Computed values

1. HfO2(-111) (monoclinic, hydroxylated, 2.3 terminal OH + 2.3 bridging OH + 2.3 H2O per nm²), F atom (bonded to Hf of the surface) of reacted F2 (split into 2 × F (on Hf)), adsorbate coverage of 0.76 per nm²: r²SCAN ΔSCF on r²SCAN+rVV10 geometries (remark: not checked against measurements; other products may be lower) F 1s binding energy minus that of F bonded to F in gaseous F2 -8.34 eV, F 1s BE shift due to initial-state effects (reference: F attached to one F in an isolated F2 molecule) -5.48 eV, final-state effect on the fluorine 1s core-level shift from fluorine bonded to another F atom in an isolated F2 molecule -2.86 eV